DFT results

Au$_{4}$Ag$_{2}$ZnCd [I4/mmm] by HSE (remark: without LO-TO splitting) → ω$_{max}$(Γ) 154 1/cm
Sr$_{2}$CaAu [P4mm] by HISS → D(E) averaged from about 0.2 eV below to about 0.2 eV above E$_{F}$ 0.797 states/eV per atom
Mg$_{6}$SSe$_{2}$Te$_{3}$ [Pm], +2.4% (100) biaxial strain by GGA-PBEsol → calculated energy gap 1.92 eV
Be2Si [Fm-3m] by HSE (remark: without LO-TO splitting) → ω$_{max}$(Γ) 451 1/cm
HfSn$_{2}$GeO$_{8}$ [Cmm2] by GGA-PBEsol → directional harmonic mean hole mass ⟨1/m$_{h}$*⟩⁻¹ 1.577 m_e, modulus of rigidity (Hill average) 101.0 GPa, E$_{Hill}$ 260.8 GPa, VRH Poisson's ratio 0.291, polycrystalline longitudinal sound velocity 6.813 km/s
L12 FePt$_{3}$ by GGA-PBEsol (remark: not the ground state; without LO-TO splitting) → ω$_{max}$(Γ) 194 1/cm
ordered Mg$_{0.5}$Hg$_{0.5}$Te [P3m1], P = 2 GPa by SG4 → average volume per atom 32.4 Å^3/atom
CsAuZnTeSe [C2/m] by rev-vdW-DF2 → E$_{f}$ -0.63 eV per atom
L12 AgCu3 [Pm-3m] by EAM (force field) → modulus of rigidity (Hill average) 20.07 GPa, E$_{Hill}$ 56.66 GPa, second-order elastic constant C$_{11}$ 116.1 GPa, second-order elastic constant C$_{12}$ 102.9 GPa, second-order elastic constant C$_{44}$ 40.37 GPa, VRH Poisson's ratio 0.412
YSc$_{2}$Al$_{3}$N$_{6}$ [P3m1] by GGA-PBEsol → average volume per atom 10.3 Å^3/atom
CaCd$_{2}$Zn$_{2}$S$_{5}$ [R3m] by HSE (remark: without LO-TO splitting) → ω$_{max}$(Γ) 362 1/cm
Ba$_{3}$Ti$_{2}$O$_{7}$ [Fmm2], P = 2.5 GPa by GGA-PBEsol → relative volume change -2.114 %
BaLa$_{2}$Se$_{3}$ [P-3m1], under +1.2% shear between [11-20] and [0001] by r²SCAN → softest optical mode frequency at q = 0 (negative if unstable) 71.38 1/cm
magnesium silicide (Mg$_{2}$Si) [Fm-3m], +2% (111) biaxial strain by LAK → ΔE vs. the undeformed cell 7.516 meV atom⁻¹, average in-plane normal stress (+ tensile, − compressive) 2.770 GPa
CdZn$_{4}$SeTe$_{4}$ [R3m], +1.2% (10-10) biaxial strain by Stillinger-Weber (force field) → softest optical mode frequency at q = 0 (negative if unstable) 34.89 1/cm
fluorite-type barium fluoride, C2/m starting geometry by HSE → calculated direct gap E$_{g}$,dir 8.875 eV, total energy relative to the CaF₂-type structure 0.000 meV atom⁻¹; vs observed: smallest direct gap 11.0 eV (fluorite, single crystal, Γ15-Γ1 interband transition, above exciton peak, reflection spectra)
SrCaNb2B8 [Immm] by GGA-PBEsol → D(E) averaged from about 0.4 eV below to about 0.4 eV above E$_{F}$ 0.279 states/eV per atom, modulus of rigidity (Hill average) 179.4 GPa, E$_{Hill}$ 408.0 GPa, VRH Poisson's ratio 0.137, polycrystalline longitudinal sound velocity 9.051 km/s, aggregate shear-wave velocity V$_{S}$ 5.869 km/s
Ta$_{2}$NiAl$_{3}$ [P6$_{3}$/mmc] by SOGGA → E$_{f}$ -0.48 eV per atom
Ba$_{2}$Ac$_{2}$O$_{4}$IBr [Amm2] by r²SCAN → average volume per atom 26.5 Å^3/atom
SrInF$_{6}$ [Fm-3m], in the unit cell of CaInF$_{6}$ by r²SCAN → softest optical mode frequency at q = 0 (negative if unstable) -85.40 1/cm
IrAg$_{7}$ [Fm-3m] by GGA-PBEsol → bulk elastic modulus 143 GPa
beta1-Cu$_{3}$Al by mBEEF → D(E) averaged from about 0.2 eV below to about 0.2 eV above E$_{F}$ 0.254 states/eV per atom, avg. Fermi velocity v$_{F}$ 12.31 10⁵ m/s
GaAlNP [Pmc2$_{1}$] by PET-MAD-S 1.6 (machine-learned potential) → average volume per atom 15.1 Å^3/atom
La$_{2}$CuZnAl$_{6}$ [P4mm] by PET-OMat-S (machine-learned potential) → average volume per atom 20.1 Å^3/atom
scheelite-type calcium molybdate [I4$_{1}$/a], uniaxial strain ∥ [110]: +1.5% by PET-OMAD-S (machine-learned potential) → ΔE vs. the undeformed cell 0.789 meV atom⁻¹, stress along the uniaxial loading direction (positive for tension) 1.326 GPa
TiIrRhSn [I-4m2] by SevenNet-0 (machine-learned potential) → softest optical mode frequency at q = 0 (negative if unstable) 55.66 1/cm
Cr$_{2}$MoFe [Fm-3m] by GGA-PBEsol (remark: not the ground state) → average volume per atom 12.2 Å^3/atom
TiRhAs [F-43m] by B1WC → calculated direct gap E$_{g}$,dir 2.618 eV
Y$_{2}$Ag$_{2}$Te [P-6m2] by r²SCAN+SOC → D(E) averaged from about 0.2 eV below to about 0.2 eV above E$_{F}$ 0.944 states/eV per atom
CaGa$_{2}$B$_{2}$O$_{7}$ [R32] by GGA-PBEsol (remark: doubtful) → directional harmonic mean hole mass ⟨1/m$_{h}$*⟩⁻¹ 6.854 m_e
Ta$_{4}$Au [I4/m], (110) plane strained biaxially by +2%, remaining dimensions unchanged by GGA-PBEsol → softest optical mode frequency at q = 0 (negative if unstable) 90.86 1/cm
Hf$_{4}$InPC$_{2}$ [P-6m2] by r²SCAN → unit cell dimension a 3.367 Å, c lattice constant 13.37 Å, density ρ 11.18 g/cm³, mean NN distance 2.441 Å